Computed values

When GeLi2Se3 (No. 44) (+2% biaxial strain parallel to (001), zero out-of-plane strain) is calculated with PBEsol, the lowest Γ-point phonon frequency excluding acoustic modes (imaginary reported as negative) is 45.92 cm^-1.

When K4NiSb2S8 (P-1) (on the lattice of K4NiP2S8) is calculated with BEEF-vdW, the computed band gap is 0.97 eV.